DFT results

Calculations on Ti₂InB₂ [P6̄m2] with r2SCAN yield a V/N of 12.9 Å^3/atom.